- PtCu5Al2 in Pbam: DFT-r2SCAN mean Bader charge on platinum atoms -1.92 e, mean Bader charge on copper atoms -0.32 e, mean Bader charge on aluminum atoms 1.77 e
- monoclinic brownmillerite Ca2Co2O5 in P2/c, #13: r²SCAN+U 300 K effective density of valence-band states N_V 1.5e+19 per cm³, splitting between the top valence band and the next same-spin band 0.08 eV, splitting between the highest spin-up and highest spin-down valence states 0.11 eV
- C8H24N2O4S in P4_2/nmc, #137: r²SCAN+rVV10 N quadrupolar coupling magnitude 0.136 MHz, maximum nitrogen nuclear quadrupole resonance (NQR) frequency 0.132 MHz, EFG V_zz (S) -0.015 ×10²¹ V/m², EFG asymmetry parameter η at the S site 0.00, S quadrupolar coupling magnitude 0.025 MHz, maximum sulfur nuclear quadrupole resonance (NQR) frequency 0.013 MHz
- Mg3Rh2IrSn3 in P-62m, #189: DFT-r2SCAN ρλ along the worst axis 21.0 ×10⁻¹⁶ Ω m²
- ordered Zr0.5Ti0.5Rh3 in P6_3/mmc, #194: DFT-r2SCAN EFG V_zz (Zr) -0.49 ×10²¹ V/m², EFG asymmetry parameter η at the Zr site 0.00, Zr quadrupolar coupling magnitude 2.07 MHz, maximum zirconium nuclear quadrupole resonance (NQR) frequency 0.621 MHz, EFG V_zz (Ti) -0.98 ×10²¹ V/m², EFG asymmetry parameter η at the Ti site 0.00
- K2SrZrTe4 in P2/m: r²SCAN+rVV10 m_e* (DOS) 1.1 m_0, effective conduction band density of states (300 K) 2.8e+19 per cm³, energy of the next conduction band above the lowest one 0.86 eV, effective mass of holes 0.42 m_0, hole DOS effective mass 0.58 m_0, 300 K effective density of valence-band states N_V 1.1e+19 per cm³
- RbGdZnSe3 in Cmcm, #63: r²SCAN+rVV10 nearest-neighbour Zn–Se distance 2.42 Å, nearest-neighbour Gd–Se distance 2.89 Å, nearest-neighbour Rb–Se distance 3.44 Å
- CeFe2Si2 in I4/mmm, #139: DFT-r2SCAN reflectivity (450 nm) 45 %, reflectivity (550 nm) 47 %, reflectivity (633 nm) 49 %, reflectivity (650 nm) 50 %
- Ba2Eu2Sb2O in I4/mmm, #139: r²SCAN+rVV10 net magnetization 0.74 T, spin polarization at the Fermi level 69 %
- NaLiCeSe3 in P2_1/m, #11: r²SCAN+rVV10 energy separation ΔE to the next valence band 0.03 eV
- Zn2Ga4Al5 in P-1, #2: DFT-r2SCAN elastic tensor component C11 72.6 GPa, elastic tensor component C12 64.4 GPa, elastic tensor component C13 56.2 GPa, elastic tensor component C22 95.2 GPa, elastic tensor component C23 68.2 GPa, elastic tensor component C33 107 GPa
- strontium hafnium sulfide (SrHfS3) in Pmc2_1, #26: DFT-r2SCAN average Bader volume of Sr 19.9 Å3, average Bader volume of Hf 12.0 Å3, average Bader volume of S 28.7 Å3
- Re6IrPd in P-6m2, #187: DFT-r2SCAN calculated band gap 0.0 eV
- BaTeSe4 in C2/c, #15: r²SCAN+rVV10 average Bader volume of Ba 28.6 Å3, average Bader volume of Te 35.2 Å3, average Bader volume of Se 30.6 Å3
- Ba2CrO5 in C2/m, #12: r²SCAN shifted to the HSE06 gap calculated offset of the absorption onset above the band gap 0.08 eV, lowest photon energy with direct absorption coefficient α_dir ≥ 10 μm⁻¹ 2.87 eV, absorption coefficient at 589 nm from direct transitions 0.00 per μm, photovoltaic efficiency limit of a 0.5 μm film from direct optical transitions 12.7 %
- LaMnRhP2 in I-4m2, #119: DFT-r2SCAN magnetization M 0.0 μB per atom